First-principles data

glassy In2O3, In atom (bonded to 5 O; 3.55 Å from the defect) at interstitial H (charge -1; as H on metal; nearest metals In at 1.9 Å, In at 2.8 Å, In at 2.8 Å, In at 3.1 Å and In at 3.5 Å) by HSE06 on r²SCAN geometries (remark: such values missed their lab check, which had only other elements; a learned potential made the glass; usually not the lowest form at this charge) → ¹¹⁵In NQCC (C_Q) 217 MHz
adsorbate-free rutile GeO2(110), etch step *GeCl2 + HCl(g) → *GeCl2-Cl + H (on 1 O) (HCl splitting its H-Cl bond; once the site has reacted with 2 HCl), 1.07 nm² supercell by r²SCAN+rVV10 (remark: sensitive to the slab's thickness; charges from the smooth valence density) → partial charge (Bader) on the reacting germanium at the transition state 2.13 e, partial charge (Bader) on the reacting oxygen at the transition state -1.25 e, partial charge (Bader) on the reacting chlorine at the transition state -0.51 e, partial charge (Bader) on the reacting hydrogen at the transition state 0.56 e
amorphous Si2N2O with 1.7 NH2, 3.4 OH and 3.4 NH per nm², C atom (bonded to O and 2 C, and to N of the surface) of intact adsorbed hexafluoroacetylacetone (enol), coverage 0.85 per nm² by HSE06 ΔSCF on r²SCAN+rVV10 geometries (remark: its lab check passed, but had no case like this; one small patch, and a learned potential made the glass; the surface is metastable, as it has a lower form; at best metastable, as a reacted form is lower) → C 1s core ionization energy (relative to the vacuum level of the surface with no adsorbate, calibrated using one experimental peak) 293.76 eV
mono-F-terminated Ge(110), one F per top-layer Ge, etch step (*Ge)GeF3 + Br(g) → *Ge• + GeBrF3(g) (Br• breaking the last Ge-Ge back bond; once the site has reacted with 2 F2), surface unit cell of 1.36 nm² by rev-vdW-DF2//r²SCAN+rVV10 (remark: r2SCAN+rVV10 missed its lab check on barriers; other bonds change too; semilocal DFT tends to lower or remove radicals' barriers) → reverse activation energy from the adsorbed products 2.16 eV, max_(i<j) (E_j − E_i) along the reaction path, including desorption 0.40 eV